MACE-MPA-0 (machine-learned potential) predicts that InGa2Al4PAs6 (Cm, #8) has a shear modulus (Hill average) of 32.68 GPa, a Young's modulus (Hill average) of 85.44 GPa, a highest zone-centre vibration of the computed cell of 393.9 cm⁻¹ and an energy of mixing from Ga3Al4PAs6 and In3Al4PAs6 in the Cm structure of 5.264 meV/atom.
PBE predicts that the neutral V_{Al} defect (6-fold site) in GaAlO3 (Cm, #8) (30-atom cell, from the pure elements) has a formation energy of 11.9 eV.
PBE gives AlGaMgO4 (R3m) a lattice constant a of 3.174 Å, a lattice constant c of 25.60 Å, a density of 4.128 g/cm³, a mean distance to the nearest neighbour of 1.946 Å and a shortest distance between two atoms of 1.832 Å.
PBE predicts that a (11-20) slab of Ge2SiC (P3m1, #156) (9.0 Å film) has a mean distance to the nearest neighbour of 2.093 Å, a distance between the film's outermost nuclei of 8.391 Å and a shortest distance between two atoms of 1.908 Å.
PBE predicts that the (100) surface of LiBeAs (P4/nmm) (5.6 Å film) has a surface energy of 0.7 J/m².
PBE predicts that K4Pb2P2BrCl (Immm, #71) (remark: doubtful: the k-mesh, or the interpolation on it, may be too coarse) has a volume of 36 Å³ per atom.
PET-OMAD-S+D3(BJ) (machine-learned potential) predicts that Hf2ZrS3Se3 (Cm) has a bulk modulus of 44 GPa.
PBE+D3(BJ) predicts that TiPtSe3Te (Cm, #8) has a formation energy of -0.6 eV per atom.
PBE predicts that a (100) film of Y3Ag2 (about 8 Å thick, with Li for the outermost Ag) has a work function of 3.2 eV.
PET-OMat-S (machine-learned potential) gives FeCoB2 (Pmc21, #26) a formation energy of -0.4 eV per atom.
BLYP gives a sheet of WMoTe4 (Cm) (1 layer) (remark: doubtful: it includes the strain energy of another functional's geometry) a formation energy of -0.1 eV per atom.
PBEsol gives the (110) surface of ZrHfN2 (P4/mmm) (9.0 Å film) a surface energy of 1.7 J/m².
LDA gives CdHg3S4 (P-43m) (remark: doubtful: it includes the strain energy of another functional's geometry) an energy of mixing from HgS and CdS in the F-43m structure of 3.095 meV/atom.
PET-OMat-S (machine-learned potential) predicts that the (0001) surface of Mo3Sn (P63/mmc) (7.0 Å film) has a surface energy of 1.6 J/m².
PBEsol predicts that the (100) surface of InGa2As3 (Imm2) (8.2 Å film) has an ionization potential of 5.0 eV.
PBE predicts that a (100) slab of monoclinic cobalt monogermanide (C2/m, #12) (11.4 Å film) has a density of states within about 0.2 eV of the Fermi level of 0.716 states/eV per atom.